DFT results

Crystal; Symmetry; Theory; Remark; Formation energy per atom [eV per atom]; measured
MnCoNi2B2; Fmm2; r2SCAN; doubtful: it includes the strain energy of another functional's geometry; -0.25; -
ordered Ni2Ge0.5Si0.5; Pmn21; AM05; doubtful: it includes the strain energy of another functional's geometry; -0.52; -
ordered Ba0.5Sr0.5TiO3; Fm-3m; LDA; -; -3.54; -
SnPbSi; Cm; PET-MAD-S 1.6 (machine-learned potential); -; 0.28; -
K3TaBi2O9; P4/mmm; PBEsol; -; -1.68; -
Hg4P; R-3m; PET-OMat-S (machine-learned potential); doubtful: it relaxed to a cell whose proportions differ from the given one's by over 8%; 0.35; -
InAu2N; P4/mmm; PBEsol; -; 0.73; -
MoSiC2; P3m1; r2SCAN; -; 0.10; -
ordered Sc0.5Al0.5N; R-3m; r2SCAN; -; -1.73; -
ordered Ba0.5Sr0.5Ga2; Pmmm; MACE-MPA-0 (machine-learned potential); -; -0.49; -
WSi2; P6/mmm; PET-OMat-S (machine-learned potential); -; 0.39; WSi2 (C11 tetragonal, I4/mmm): formation enthalpy -22 kcal/mol, or -0.318 eV/atom
Ag6GaSb; P-6m2; rev-vdW-DF2; doubtful: it includes the strain energy of another functional's geometry; 0.03; -